Calculated properties

crystal  space group  system  functional  result
MgCdBe2Te4  I-42m  -  DFT (r2SCAN)  modulus of rigidity 22 GPa; Young's modulus 58 GPa
HfCoGa5  P4/mmm  (112) surface, no spin  DFT (r2SCAN)  specific surface energy 1.1 J m⁻²